DFT results

strained cells' levels (r²SCAN, without spin-orbit coupling) predicts that HgSSeZn [No. 160] has an electrons' deformation potential of 5.3 eV. strained cells' levels (r²SCAN, without spin-orbit coupling) predicts that Ag2SSiTe3Zn [No. 8] has an electrons' deformation potential of 5.4 eV. strained cells' levels (r²SCAN, without spin-orbit coupling) gives β-InSe an electrons' deformation potential of 3.7 eV. strained cells' levels (r²SCAN, without spin-orbit coupling) gives MoO6Sc2 [No. 150] (temperature: 900, bands: hse06, carriers: electrons, doping: 19) an electrons' deformation potential of 0.8 eV. strained cells' levels (r²SCAN, without spin-orbit coupling) predicts that K2ZnTe2 [Ibam] has an electrons' deformation potential of 1.2 eV. strained cells' levels (r²SCAN, without spin-orbit coupling) predicts that BiNaTe2 [No. 166] has an electrons' deformation potential of 4.1 eV. strained cells' levels (r²SCAN, without spin-orbit coupling) gives Br5Ca4P [No. 12] an electrons' deformation potential of 2.3 eV. strained cells' levels (r²SCAN, without spin-orbit coupling) predicts that In6O12W [No. 148] has an electrons' deformation potential of 6.8 eV.